DFT results

Crystal; Space group; System; Theory; Mean atomic volume [A^3/atom]
AuAgCl6; #148; biaxial ε∥ = -1%, (0001) plane; N12; 25